{"compound": "In2Tm13", "space_group": "P-1, #2", "system": "(032)-oriented surface", "method": "DFT (r2SCAN)", "surface energy γ [J m⁻²]": 1.05}
{"compound": "AlHfZn2", "space_group": "P4/mmm, #123", "system": "(212)-oriented surface", "method": "DFT (r2SCAN)", "surface energy γ [J m⁻²]": 2.01}
{"compound": "TiSb2 (titanium diantimonide)", "space_group": "I4/mcm, #140", "system": "(110)-oriented surface", "method": "r2SCAN+rVV10", "surface energy γ [J m⁻²]": 1.19}
{"compound": "Zn3N2", "space_group": "Ia-3", "system": "(110) surface", "method": "DFT (r2SCAN)", "surface energy γ [J m⁻²]": 1.12}
{"compound": "Nb4Ru", "space_group": "R-3m, #166", "system": "(01-12)-oriented surface", "method": "DFT (r2SCAN)", "surface energy γ [J m⁻²]": 2.62}
{"compound": "N4YZr4", "space_group": "I4/m, #87", "system": "(001)-oriented surface", "method": "r2SCAN+rVV10", "surface energy γ [J m⁻²]": 1.76}
{"compound": "AgCdInS3", "space_group": "C222, #21", "system": "(001)-oriented surface", "method": "r2SCAN+rVV10", "surface energy γ [J m⁻²]": 0.54}
{"compound": "Br48GaSb15", "space_group": "Cm, #8", "system": "(22-1)-oriented surface", "method": "r2SCAN+rVV10", "surface energy γ [J m⁻²]": 0.16}
{"compound": "Na3Ca3AlSb4", "space_group": "P63mc", "system": "(10-10) surface", "method": "r2SCAN+rVV10", "surface energy γ [J m⁻²]": 0.51}
{"compound": "Co3Fe2Ga", "space_group": "P-3m1, #164", "system": "(0001)-oriented surface", "method": "RPBE", "surface energy γ [J m⁻²]": 2.02}
{"compound": "Bi2La4O9", "space_group": "P1, #1", "system": "(110)-oriented surface", "method": "DFT (r2SCAN)", "surface energy γ [J m⁻²]": 0.59}
{"compound": "FeNi5", "space_group": "C2/m, #12", "system": "(001)-oriented surface", "method": "DFT (r2SCAN)", "surface energy γ [J m⁻²]": 2.47}
{"compound": "BrF3Nb8O28Ta4", "space_group": "Cmmm, #65", "system": "(010)-oriented surface", "method": "DFT (r2SCAN)", "surface energy γ [J m⁻²]": 0.44}
{"compound": "tetragonal pentamolybdenum trisilicide", "space_group": "I4/mcm, #140", "system": "(112)-oriented surface", "method": "DFT (PBEsol)", "surface energy γ [J m⁻²]": 2.73}
{"compound": "LiPt3B", "space_group": "P-62m", "system": "(21-30) surface", "method": "DFT (r2SCAN)", "surface energy γ [J m⁻²]": 1.69}
{"compound": "Co2Si2Y", "space_group": "I4/mmm, #139", "system": "(104)-oriented surface, NM calculation", "method": "DFT (r2SCAN)", "surface energy γ [J m⁻²]": 2.00}
{"compound": "MgPtIn", "space_group": "Pnma", "system": "(111) surface", "method": "r2SCAN+rVV10", "remark": "perhaps lowered by a distortion", "surface energy γ [J m⁻²]": 1.13}
{"compound": "Ti3P-type SiTa3", "system": "(101)-oriented surface", "method": "DFT (r2SCAN)", "surface energy γ [J m⁻²]": 2.85}
{"compound": "NSc3Zn3", "space_group": "Fd-3m, #227", "system": "(100)-oriented surface", "method": "DFT (r2SCAN)", "surface energy γ [J m⁻²]": 1.80}
{"compound": "As12CaRu4", "space_group": "Im-3, #204", "system": "(310)-oriented surface", "method": "DFT (r2SCAN)", "surface energy γ [J m⁻²]": 1.09}
{"compound": "kagome-staircase nickel orthovanadate", "system": "(131)-oriented surface", "method": "DFT (r2SCAN)", "surface energy γ [J m⁻²]": 1.11}
{"compound": "AlCHfTa", "space_group": "P-6m2, #187", "system": "(10-11)-oriented surface", "method": "DFT (r2SCAN)", "surface energy γ [J m⁻²]": 2.29}
{"compound": "GaPb2Sb", "space_group": "I-42d", "system": "(101) surface", "method": "DFT (PBEsol)", "surface energy γ [J m⁻²]": 0.38}
{"compound": "Cr3Si-type Mo3Os", "system": "(221)-oriented surface", "method": "r2SCAN+rVV10", "surface energy γ [J m⁻²]": 3.67}
{"compound": "La2O5Sc2", "space_group": "Imma, #74", "system": "(010)-oriented surface", "method": "DFT (r2SCAN)", "surface energy γ [J m⁻²]": 1.11}
{"compound": "WC-type SeZr", "space_group": "P-6m2, #187", "system": "(10-11)-oriented surface", "method": "DFT (PBEsol)", "surface energy γ [J m⁻²]": 1.51}
{"compound": "Zr2WO6", "space_group": "C2/m", "system": "(13-2) surface", "method": "r2SCAN+U+rVV10", "surface energy γ [J m⁻²]": 1.23}
{"compound": "Ag2InAlSe4", "space_group": "I-4", "system": "(312) surface", "method": "DFT (r2SCAN)", "remark": "perhaps lowered by a distortion", "surface energy γ [J m⁻²]": 0.48}
{"compound": "AsCaCu", "space_group": "P6_3/mmc, #194", "system": "(11-24)-oriented surface", "method": "DFT (r2SCAN)", "surface energy γ [J m⁻²]": 0.94}
{"compound": "Cu2InAlSe2S2", "space_group": "C2", "system": "(100) surface", "method": "DFT (r2SCAN)", "surface energy γ [J m⁻²]": 0.78}
{"compound": "Ca2ZnO3", "space_group": "Cmc21", "system": "(110) surface", "method": "DFT (r2SCAN)", "surface energy γ [J m⁻²]": 0.90}
{"compound": "As2Ba2Ge", "space_group": "P2_1/c, #14", "system": "(11-1)-oriented surface", "method": "DFT (r2SCAN)", "surface energy γ [J m⁻²]": 0.48}